DFT results

solid Cu(C4H2Cl6N3)2 (C4H2Cl6N3 has SMILES N=C(N=C([NH-])C(Cl)(Cl)Cl)C(Cl)(Cl)Cl), P-1 phase, molecular solid, 1 formula unit in each primitive cell; rev-vdW-DF2 (remark: this method missed its lab check on differences between like compounds; probably too high, as the crystal has no thermal expansion or disorder; a very soft mode may overstate the entropy and pressure); ΔS_sub(298 K, 1 bar): 275 J/(mol K)
solid Zr(C8H16NO)4 (C8H16NO has SMILES CC(C)N=C([O-])C(C)(C)C), molecular crystal, space group Cc, 2 formula units per primitive cell; rev-vdW-DF2 (remark: this method missed its lab check on differences between like compounds; probably too high, as the crystal has no thermal expansion or disorder); ΔS_sub(298 K, 1 bar): 257 J/(mol K)
solid C4H14N2Si2 (SMILES CN(C)N1[SiH2]CC[SiH2]1), crystalline molecular solid, P21/c symmetry, primitive-cell Z = 4; rev-vdW-DF2 (remark: this method missed its lab check on differences between like compounds; probably too high, as the crystal has no thermal expansion or disorder); ΔS_sub(298 K, 1 bar): 204 J/(mol K)
solid Gd(iPr-guan)3, molecular crystal, space group P-1, 2 formula units per primitive cell; rev-vdW-DF2 (remark: this method missed its lab check on differences between like compounds; probably too high, as the crystal has no thermal expansion or disorder); ΔS_sub(298 K, 1 bar): 262 J/(mol K)
solid Al(C3H9As)Br3 (C3H9As has SMILES C[As](C)C), hypothetical molecular crystal, P21/m, primitive cell containing 2 f.u., structure prototype: the Ga analog; rev-vdW-DF2 (remark: this method missed its lab check on differences between like compounds; probably too high, as the crystal has no thermal expansion or disorder); ΔS_sub(298 K, 1 bar): 204 J/(mol K)
Mo(C6H6)(CO)3(cr), crystalline molecular solid, P21/m symmetry, primitive-cell Z = 2; rev-vdW-DF2 (remark: this method missed its lab check on differences between like compounds; probably too high, as the crystal has no thermal expansion or disorder; a very soft mode may overstate the entropy and pressure); ΔS_sub(298 K, 1 bar): 199 J/(mol K)
formation of gas-phase Mo2(O2CCF3)4 from crystalline Mo2(O2CCF3)4, P-1 phase, molecular solid, 1 formula unit in each primitive cell; rev-vdW-DF2 (remark: this method missed its lab check on differences between like compounds; probably too high, as the crystal has no thermal expansion or disorder; a very soft mode may overstate the entropy and pressure); ΔS_sub(298 K, 1 bar): 272 J/(mol K)
the sublimation 1/2 In2(C2H6NO)2(Me)4(s) → InC4H12NO(g) (C2H6NO has SMILES CN(C)[O-]), molecular crystal, space group P21/c, 2 formula units per primitive cell, hypothetical packing copied from the Ga analogue; rev-vdW-DF2 (remark: this method missed its lab check on differences between like compounds; probably too high, as the crystal has no thermal expansion or disorder; the real compound may be bridged, and far less volatile); ΔS_sub(298 K, 1 bar): 213 J/(mol K)
the sublimation Ga2(OSiMe3)2Cl4(s) → Ga2(OSiMe3)2Cl4(g), molecular crystal, space group P21/c, 2 formula units per primitive cell, hypothetical packing copied from the Al analogue; rev-vdW-DF2 (remark: this method missed its lab check on differences between like compounds; probably too high, as the crystal has no thermal expansion or disorder); ΔS_sub(298 K, 1 bar): 239 J/(mol K)
solid In(C9H19N)(C3HF6O)3 (C9H19N has SMILES CC1(C)CCCC(C)(C)N1, C3HF6O has SMILES [O-]C(C(F)(F)F)C(F)(F)F), crystalline molecular solid, P21/c symmetry, primitive-cell Z = 4; rev-vdW-DF2 (remark: this method missed its lab check on differences between like compounds; probably too high, as the crystal has no thermal expansion or disorder; a very soft mode may overstate the entropy and pressure); ΔS_sub(298 K, 1 bar): 282 J/(mol K)
sublimation reaction 1/2 Nb2Cl10(s) = NbCl5(g), crystalline molecular solid, C2/m symmetry, primitive-cell Z = 3; rev-vdW-DF2 (remark: this method missed its lab check on differences between like compounds; probably too high, as the crystal has no thermal expansion or disorder); ΔS_sub(298 K, 1 bar): 189 J/(mol K)
solid Zn(C11H22N2OPS)2 (C11H22N2OPS has SMILES CC(C)P([S-])(=NC(=O)N1CCCC1)C(C)C), molecular crystal, space group P-1, 2 formula units per primitive cell; rev-vdW-DF2 (remark: this method missed its lab check on differences between like compounds; probably too high, as the crystal has no thermal expansion or disorder; a very soft mode may overstate the entropy and pressure); ΔS_sub(298 K, 1 bar): 325 J/(mol K)
sublimation of 2 mol of solid Be(BH4)2 to 1 mol of gaseous Be2B4H16, 1D chain structure, I41cd, 8 f.u. per primitive cell; rev-vdW-DF2 (remark: this method missed its lab check on differences between like compounds; probably too high, as the crystal has no thermal expansion or disorder); ΔS_sub(298 K, 1 bar): 213 J/(mol K)
solid Si2I6, molecular crystal, space group Pnma, 4 formula units per primitive cell; rev-vdW-DF2 (remark: this method missed its lab check on differences between like compounds; probably too high, as the crystal has no thermal expansion or disorder); ΔS_sub(298 K, 1 bar): 193 J/(mol K)
solid In(CH2SiMe3)3 (CH2SiMe3 has SMILES C[Si](C)(C)[CH2-]), crystalline molecular solid, P-1 symmetry, primitive-cell Z = 2; rev-vdW-DF2 (remark: this method missed its lab check on differences between like compounds; probably too high, as the crystal has no thermal expansion or disorder); ΔS_sub(298 K, 1 bar): 259 J/(mol K)
solid C10H32Si6 (SMILES C[SiH]1[Si](C)(C)[Si](C)(C)[SiH](C)[Si](C)(C)[Si]1(C)C), crystalline molecular solid, P21/c symmetry, primitive-cell Z = 2; rev-vdW-DF2 (remark: this method missed its lab check on differences between like compounds; probably too high, as the crystal has no thermal expansion or disorder); ΔS_sub(298 K, 1 bar): 232 J/(mol K)